Simulation summary

CrAl3 (P6_3/mmc, hexagonal), (0001) surface plane, 4.5 Å thick layer
functional: DFT-r2SCAN
density of states within about 0.2 eV of the Fermi energy: 0.579 states/eV per atom
spin polarization P close to the Fermi level: -38.28 %
maximum local spin moment: 3.588 Bohr magnetons

SrCu2Sn (R-3m, rhombohedral)
functional: DFT-r2SCAN
density of states within about 0.2 eV of the Fermi energy: 0.271 states/eV per atom
mean Fermi speed: 7.596 10⁵ m/s